{"compound": "RbNaS", "space_group": "No. 131", "method": "r²SCAN", "calculated minimum vertical band gap [eV]": 2.277}
{"compound": "NiAs-type PtSn", "space_group": "P63/mmc", "system": "-1.5% biaxial strain in the (0001) plane", "method": "r²SCAN", "lattice parameter a [Å]": 4.074, "lattice parameter c [Å]": 5.530, "calculated density [g/cc]": 13.11, "mean nearest-neighbour distance [Å]": 2.728, "shortest Pt–neighbor distance in the first coordination shell [Å]": 2.728, "longest Pt–neighbour distance in the first coordination sphere [Å]": 2.765, "lab value": "unstrained PtSn (niggliite, P63/mmc): a = 4.1, c = 5.432 Å; unstrained PtSn (niggliite, nickeline group, P63/mmc): density = 13.18 g/cm³"}
{"compound": "Al2S2Se", "space_group": "No. 71", "method": "rev-vdW-DF2", "remark": "without LO-TO splitting", "ω_max(Γ) [1/cm]": 385}
{"compound": "RuTiLiAs", "space_group": "No. 216", "method": "PBEsol", "ΔH_f [eV/atom]": -0.6}
{"compound": "MgSc2HfO6", "space_group": "R3", "method": "SevenNet-0 (machine-learned potential)", "C44 [GPa]": 73.51, "VRH Poisson's ratio": 0.300, "longitudinal sound velocity v_l (polycrystalline) [km s⁻¹]": 6.808, "isotropic aggregate V_S [km s⁻¹]": 3.635, "θ_D from the mean sound velocity [K]": 530.7}
{"compound": "MgZnS2", "space_group": "R3m", "method": "r2SCAN+rVV10", "V/N [A^3/atom]": 21}
{"compound": "ScTi", "space_group": "P-3m1", "system": "2 + 2 superlattice", "method": "LDA", "calculated energy gap [eV]": 0.0}
{"compound": "Al3Si", "space_group": "No. 221", "method": "r2SCAN+D3(BJ)", "directionally averaged bare plasma frequency [eV]": 12.26, "ρ × λ (directional average) [10⁻¹⁶ Ω m²]": 4.991}
{"compound": "Ba2SrAs2", "space_group": "P-3m1", "system": "+1.5% biaxial strain in the (0001) plane, other dimensions held", "method": "M06", "calculated energy gap [eV]": 1.6}
{"compound": "Sn5GeSi2C2", "space_group": "No. 8", "method": "HISS", "V/N [A^3/atom]": 22}
{"compound": "TiIr", "space_group": "Cmmm", "system": "-1.5% biaxial strain in the (001) plane", "method": "MACE-MPA-0 (machine-learned potential)", "strain energy per atom [meV per atom]": 7.907, "direction-averaged in-plane stress σ_ip (positive for tension) [GPa]": -5.547}
{"compound": "SnGe4", "space_group": "No. 74", "system": "-1.2% equibiaxial strain in (100)", "method": "r²SCAN", "lattice parameter a [Å]": 4.169, "cell length b [Å]": 4.095, "lattice parameter c [Å]": 29.00, "calculated density [g/cc]": 5.490, "mean nearest-neighbour distance [Å]": 2.497, "shortest Sn–neighbor distance in the first coordination shell [Å]": 2.594}